Computed values

Within DFT (r2SCAN), Fe3Co2 in R-3m is found to have an electrons per atom (filled shells, Fe 3d) of 6.7, a band centre from the Fermi level (filled shells, Fe 3d) of -2.99 eV, an electrons per atom (filled shells, Co 3d) of 7.7 and a band centre from the Fermi level (filled shells, Co 3d) of -2.94 eV.
Within DFT (r2SCAN), Ti2NiCu in P4/mmm is found to have an electrons per atom (filled shells, Ti 3d) of 3.0, a band centre from the Fermi level (filled shells, Ti 3d) of -1.94 eV, an electrons per atom (filled shells, Ni 3d) of 8.8, a band centre from the Fermi level (filled shells, Ni 3d) of -2.48 eV, an electrons per atom (filled shells, Cu 3d) of 9.6 and a band centre from the Fermi level (filled shells, Cu 3d) of -3.50 eV.
Sc₈As₃PSe₄ in R3̄m, No. 166 was studied in DFT (r2SCAN), where its electrons per atom (filled shells, Sc 3d) equals 1.9, its band centre from the Fermi level (filled shells, Sc 3d) equals -3.27 eV, its electrons per atom (filled shells, As 4s) equals 1.6, its band centre from the Fermi level (filled shells, As 4s) equals -11.68 eV, its electrons per atom (filled shells, As 4p) equals 4.1 and its band centre from the Fermi level (filled shells, As 4p) equals -3.50 eV.
InAgBaTe₃ in P2₁/m, No. 11 was studied in r2SCAN+rVV10, where its electrons per atom (filled shells, In 5p) equals 1.8, its electrons per atom (filled shells, Te 5s) equals 1.8, its band centre from the valence band top (filled shells, Te 5s) equals -10.79 eV, its electrons per atom (filled shells, Te 5p) equals 4.8 and its band centre from the valence band top (filled shells, Te 5p) equals -2.17 eV.
Sc₃YLa in C2/m, No. 12 was studied in DFT (r2SCAN), where its electrons per atom (filled shells, La 5d) equals 2.9, its band centre from the Fermi level (filled shells, La 5d) equals -1.09 eV, its electrons per atom (filled shells, La 4f) equals 0.1, its band centre from the Fermi level (filled shells, La 4f) equals -0.50 eV, its electrons per atom (filled shells, Y 4d) equals 2.2 and its band centre from the Fermi level (filled shells, Y 4d) equals -0.97 eV.
BaCeCuTeSe2 in Cmcm was studied in r2SCAN+rVV10, where its electrons per atom (filled shells, Ba 5p) equals 6.0, its band centre from the valence band top (filled shells, Ba 5p) equals -13.86 eV, its electrons per atom (filled shells, Ce 5d) equals 1.9, its electrons per atom (filled shells, Ce 4f) equals 1.3, its band centre from the valence band top (filled shells, Ce 4f) equals -0.20 eV and its electrons per atom (filled shells, Cu 3d) equals 9.8.
InAu₃Ag in P2₁/m, No. 11 was studied in DFT (r2SCAN), where its electrons per atom (filled shells, In 5p) equals 2.4 and its band centre from the Fermi level (filled shells, In 5p) equals -4.19 eV.
YPd8Au2 in C2/m was studied in DFT (r2SCAN), where its electrons per atom (filled shells, Y 4d) equals 1.9, its band centre from the Fermi level (filled shells, Y 4d) equals -2.80 eV, its electrons per atom (filled shells, Pd 4d) equals 9.4, its band centre from the Fermi level (filled shells, Pd 4d) equals -2.26 eV, its electrons per atom (filled shells, Au 5d) equals 9.7 and its band centre from the Fermi level (filled shells, Au 5d) equals -3.94 eV.